r²SCAN gives ZrRuPdIn in F-43m a states at the Fermi level per eV per atom of its element (Zr 4d) of 0.68, a states at the Fermi level per eV per atom of its element (Ru 4d) of 1.03, a states at the Fermi level per eV per atom of its element (Pd 4d) of 0.48, a states at the Fermi level per eV per atom of its element (In 5s) of 0.028 and a states at the Fermi level per eV per atom of its element (In 5p) of 0.42.

r²SCAN gives SrPd9Sb2 in I41/amd a states at the Fermi level per eV per atom of its element (Sr 4d) of 0.20, a states at the Fermi level per eV per atom of its element (Pd 4d) of 0.30, a states at the Fermi level per eV per atom of its element (Sb 5s) of 0.076 and a states at the Fermi level per eV per atom of its element (Sb 5p) of 0.47.

r²SCAN predicts that tetragonal ScPd12In3 in P4/mmm has a states at the Fermi level per eV per atom of its element (Sc 3d) of 0.36, a states at the Fermi level per eV per atom of its element (Pd 4d) of 0.70, a states at the Fermi level per eV per atom of its element (In 5s) of 0.18 and a states at the Fermi level per eV per atom of its element (In 5p) of 0.16.

r²SCAN predicts that tetragonal Ti2RhPd in I4/mmm has a states at the Fermi level per eV per atom of its element (Ti 3d) of 1.25, a states at the Fermi level per eV per atom of its element (Rh 4d) of 0.29 and a states at the Fermi level per eV per atom of its element (Pd 4d) of 0.23.

r²SCAN gives tetragonal Ba4Bi3O10 in I4/mmm a states at the Fermi level per eV per atom of its element (Ba 5d) of 0.009, a states at the Fermi level per eV per atom of its element (Bi 6s) of 0.22, a states at the Fermi level per eV per atom of its element (Bi 6p) of 0.053 and a states at the Fermi level per eV per atom of its element (O 2p) of 0.15.

r²SCAN predicts that MoZn2 in Fd-3m has a states at the Fermi level per eV per atom of its element (Mo 4d) of 0.73 and a states at the Fermi level per eV per atom of its element (Zn 3d) of 0.014.

r²SCAN predicts that orthorhombic Ti2Pd3Pt in Cmmm has a states at the Fermi level per eV per atom of its element (Ti 3d) of 0.86, a states at the Fermi level per eV per atom of its element (Pd 4d) of 0.17 and a states at the Fermi level per eV per atom of its element (Pt 5d) of 0.18.

r²SCAN gives tetragonal CaY3Co8P8 in P4/mmm a states at the Fermi level per eV per atom of its element (Ca 3d) of 0.19, a states at the Fermi level per eV per atom of its element (Y 4d) of 0.38, a states at the Fermi level per eV per atom of its element (Co 3d) of 0.50 and a states at the Fermi level per eV per atom of its element (P 3p) of 0.16.